Calculated properties

We ran r2SCAN+rVV10 on the etch step (*Si)(*SiH)2SiH + HF(g) + H2O(g) → (*Si)(*SiH)2SiF + H2(g) + H2O(g) (HF replacing H, with H2O as the proton's relay) on H/Si(110) at a coverage of one H on every top-layer Si atom (supercell cross-section 1.25 nm²) (remark: its k-points omit Γ, so the gap may be too wide) and found that its lowest unoccupied eigenvalue of the reacted slab, referenced to the vacuum level, with no gas-phase products present is -3.37 eV.